Simulation summary

## InGaZnO4 (#10), Al_Zn-V_Zn complex, with its cations ordered, net spin 1 μB at charge 0 and 0 μB at charge -1
r2SCAN meta-GGA results
remark: one charge is never the lowest (negative U); such values missed their lab check
effective phonon energy ħΩ in charge state 0, along the 0/-1 configuration coordinate: 22 meV
Franck–Condon energy EFC in final charge state -1, from the ground-state geometry of initial charge state 0: 0.42 eV
Huang–Rhys factor in charge state -1, starting from the geometry of charge state 0: 8.5
effective phonon energy ħΩ in charge state -1, along the 0/-1 configuration coordinate: 32 meV
0 K emission peak width (FWHM) for capture of a CBM electron by the 0 charge state: 0.38 eV